DFT results

[r²SCAN-D4//ωB97X-D3(BJ)] gaseous WF4Cl, name: chlorotetrafluorotungsten (remark: not checked against measurements): vertical IE = 8.90 eV, IP_ad = 8.52 eV, E(neutral) − E(anion) with both at the neutral equilibrium geometry = 1.43 eV, electron affinity E(optimized neutral) − E(optimized anion) = 2.26 eV, first VDE of the corresponding monoanion = 2.80 eV
[ωB97X-D3(BJ)] activated complex in the gas-phase reaction between WCl5 and Si(OH)(OSiH3)3 yielding W(OH)Cl4 and SiCl(OSiH3)3, doublet path; second reactant: a molecular model of a lone silanol; surface modeled: silica: breaking W–Cl bond length = 2.45 Å, W–Cl Mayer BO (bond being broken) = 0.62, breaking Si–O bond length = 1.85 Å, Si–O Mayer BO (bond being broken) = 0.78, forming W–O bond length = 2.05 Å, MBO of the forming W–O bond = 0.59
[r2SCAN] (102)/[010] symmetric tilt GB of β-Sn (remark: r2SCAN puts another bulk phase lower; a lower structure may exist; may depend on the cell's size): shortest distance between two tin atoms = 2.95 Å
[CCSD(T)//ωB97X-D3(BJ)] gas-phase dissociative ionization e⁻ + SiH2(SMe2) → SiH2⁺ + Me2S + 2 e⁻ (remark: not checked against measurements): thermochemical threshold E_th(0 K) = 10.19 eV
[r²SCAN+rVV10] a free-standing (0001) film of 6 cation layers cut from wurtzite (P63mc) GaN, 2×2 cell, with 3 × (NH2⁻ added on the positive face and H⁺ added on the negative face) per 35 Å² cell (remark: not checked against measurements; sensitive to the arrangement of H; the k-mesh can miss a band edge): electron affinity E_vac − E_C (bulk E_C, surface with positive bound polarization charge) = 3.41 eV, bulk-referenced electron affinity (negative polarization face) = 1.99 eV
[harmonic transition-state theory on rev-vdW-DF2] C2H5 ligand loss (Al(Me-amd)(C2H5)* → Al(Me-amd)* + C2H5*) on IrAl(110) with mixed Al/Ir termination, Me-amd: N,N'-dimethylacetamidinate (remark: this method missed its lab check on barriers; an earlier saddle may be higher): log10 k_f(200 °C) in s⁻¹ = 10.4, log10 k_f(300 °C) in s⁻¹ = 11.2, log10 k_f(400 °C) in s⁻¹ = 11.7, log10 of the reverse reaction rate per site in s⁻¹ at unit coverages and 300 °C = 6.1
[r²SCAN+rVV10] Pb adatom on free-standing 1H-MoS2 monolayer with a MoS_3 vacancy cut from the upper face, one Mo removed with three of its S neighbours, at the transition state for crossing the sheet: signed height from the midplane of the layer, positive above = -0.79 Å, Bader partial charge of lead = 0.57 e, Hirshfeld magnetic moment of Pb = 0.00 μ_B, total magnetisation = 0 μ_B, distance of closest approach between Pb and S atoms = 2.52 Å, distance of closest approach between Pb and Mo atoms = 2.79 Å
[ωB97M-V//ωB97X-D3(BJ)] gas-phase dissociative ionization e⁻ + AlH(nBu) → Al(nBu) + H⁺ + 2 e⁻ (remark: not checked against measurements): thermochemical threshold E_th(0 K) = 15.36 eV